Calculated properties

RPBE//rev-vdW-DF2 run on an adlayer of NH on Si-terminated NiSi2(111), 1.15 nm² cell (remark: not checked against measurements; lies above a mixture of thinner and denser layers in rev-vdW-DF2) finished: average formation energy per adsorbate at a coverage of 3.5 nm⁻², relative to gas-phase NH3 and H2 = 0.69 eV
rev-vdW-DF2 run on OH* adlayer on Mo–Si-terminated tetragonal MoSi2(110), 1.25 nm² cell (remark: not checked against measurements; at best metastable in rev-vdW-DF2) finished: average formation energy per adsorbate at a coverage of 8.0 nm⁻², relative to gas-phase H2O and H2 = -0.72 eV, average formation energy per adsorbate at a coverage of 11.2 nm⁻², relative to gas-phase H2O and H2 = -0.70 eV, average formation energy per adsorbate at a coverage of 12.8 nm⁻², relative to gas-phase H2O and H2 = -0.67 eV, average formation energy per adsorbate at a coverage of 13.6 nm⁻², relative to gas-phase H2O and H2 = -0.60 eV, average formation energy per adsorbate at a coverage of 16.8 nm⁻², relative to gas-phase H2O and H2 = -0.33 eV
rev-vdW-DF2 run on an adlayer of Al(CH3) on Ru(10-15), 1.35 nm² cell (remark: not checked against measurements) finished: average formation energy per adsorbate with respect to solid Al, CH4 gas and H2 gas, 0.7 adsorbates/nm² = -1.69 eV, average formation energy per adsorbate with respect to solid Al, CH4 gas and H2 gas, 3.0 adsorbates/nm² = -1.58 eV, average formation energy per adsorbate with respect to solid Al, CH4 gas and H2 gas, 4.4 adsorbates/nm² = -1.54 eV, average formation energy per adsorbate with respect to solid Al, CH4 gas and H2 gas, 8.9 adsorbates/nm² = -1.21 eV, average formation energy per adsorbate with respect to solid Al, CH4 gas and H2 gas, 11.8 adsorbates/nm² = -0.88 eV
optB88-vdW//rev-vdW-DF2 run on copper (111) surface with adsorbed CH3O, 0.9 nm² cell finished: mean formation energy per adsorbate at 1.1 per nm², referenced to CH4(g), H2O(g) and H2(g) = 0.80 eV, mean formation energy per adsorbate at 3.3 per nm², referenced to CH4(g), H2O(g) and H2(g) = 0.84 eV, mean formation energy per adsorbate at 4.4 per nm², referenced to CH4(g), H2O(g) and H2(g) = 0.85 eV, mean formation energy per adsorbate at 5.5 per nm², referenced to CH4(g), H2O(g) and H2(g) = 0.88 eV, mean formation energy per adsorbate at 6.7 per nm², referenced to CH4(g), H2O(g) and H2(g) = 0.90 eV, mean formation energy per adsorbate at 7.8 per nm², referenced to CH4(g), H2O(g) and H2(g) = 0.94 eV
r²SCAN+rVV10//rev-vdW-DF2 run on an adlayer of TaCp on N-terminated ε-TaN(10-11), 1.96 nm² cell (remark: not checked against measurements) finished: average formation energy per adsorbate with respect to solid Ta, CH4 gas and H2 gas, 3.6 adsorbates/nm² = 4.58 eV, average formation energy per adsorbate with respect to solid Ta, CH4 gas and H2 gas, 4.1 adsorbates/nm² = 4.72 eV
RPBE//rev-vdW-DF2 run on an adlayer of atomic I on Al-terminated γ-TiAl(110), 1.37 nm² cell (remark: not checked against measurements; the surface itself rearranges; at best metastable in rev-vdW-DF2; lies above a mixture of thinner and denser layers in rev-vdW-DF2) finished: adlayer formation energy per adsorbate at 5.8/nm², with gas-phase I2 as the reference state = -1.02 eV
optB88-vdW//rev-vdW-DF2 run on layer of adsorbed SiH3 on silicon-terminated TaSi2 (10-12), 1.53 nm² cell (remark: not checked against measurements; the surface itself rearranges; at best metastable in rev-vdW-DF2) finished: average formation energy per adsorbate at a coverage of 9.2 nm⁻², relative to gas-phase SiH4 and H2 = -0.10 eV
r²SCAN+rVV10//rev-vdW-DF2 run on CHC(ads) on NiSi(111), mixed Ni–Si termination, 1.16 nm² cell (remark: not checked against measurements; the surface itself rearranges) finished: average formation energy per adsorbate at a coverage of 2.6 nm⁻², relative to gas-phase CH4 and H2 = 3.01 eV, average formation energy per adsorbate at a coverage of 4.3 nm⁻², relative to gas-phase CH4 and H2 = 3.22 eV, average formation energy per adsorbate at a coverage of 5.2 nm⁻², relative to gas-phase CH4 and H2 = 3.34 eV, average formation energy per adsorbate at a coverage of 6.0 nm⁻², relative to gas-phase CH4 and H2 = 3.45 eV, average formation energy per adsorbate at a coverage of 6.9 nm⁻², relative to gas-phase CH4 and H2 = 3.59 eV, average formation energy per adsorbate at a coverage of 9.5 nm⁻², relative to gas-phase CH4 and H2 = 3.93 eV